Computed values

A (001)-oriented surface of roterbärite (BiPdCuSe3) (thickness t = 13.3 Å) was studied in HSE12, where its calculated minimum vertical band gap equals 1.715 eV.

Within BEEF-vdW, LiPoO2Br (P2_1/m) is found to have a calculated band-gap energy of 3.36 eV.